crystal & symmetry & functional & bulk modulus [GPa] \\
\hline
tetragonal Mo3Nb5 & P4/mmm & DFT-PBEsol & 217 \\
As4S7 & P-1 & rVV10 & 21 \\
tetragonal MgScZr & P4/nmm & MACE-MPA-0 (machine-learned potential) & 48 \\
hexagonal CuO2Sn & P63/mmc & DFT-PBEsol & 141 \\
SrCaNiGa & R3m & SevenNet-l3i5 (machine-learned potential) & 13 \\
SnGeSi4 & Imm2 & DFT-PBEsol & 77 \\
tetragonal AlMgZr2 & P4/mmm & DFT-HSE06 & 88 \\
Hf4AgSnN2 & P-6m2 & DFT-PBEsol & 163 \\